* Rh3GaSb in Pnma, #62: DFT-r2SCAN density 10.22 g/cc, formation energy with respect to competing phases 74 meV atom⁻¹, atomisation energy per atom 4.76 eV atom⁻¹, total DOS at the Fermi energy 0.46 per eV per atom
* kyanite-type Al2GeO5: DFT-HSE06 calculated minimum vertical gap between the valence and conduction bands 6.12 eV, calculated band gap including spin-orbit coupling 6.04 eV